Computed values

Q: What does DFT-r2SCAN give for Cs₂Ag₂ZnHgSe₄ in C222 (remark: doubtful: the cell and its end members may not have kept one structure)?
A: The alloy formation enthalpy from the I-4m2 parent compounds CsAgHgSe₂ and CsAgZnSe₂ is -11.06 meV/atom.